DFT results

When hexagonal GeSi in P-6m2, hexagonal is calculated with PBEsol on HSE06 bands + spin-orbit coupling (remark: doubtful), the electron mobility (directional average, 300 K) is 246.6 cm²/Vs, the in-plane (basal) electron mobility at room temperature is 268.0 cm²/Vs, the electron mobility (∥ c, 300 K) is 203.7 cm²/Vs, the directionally averaged hole mobility at room temperature is 4621 cm²/Vs and the hole mobility perpendicular to the c axis at room temperature is 5906 cm²/Vs.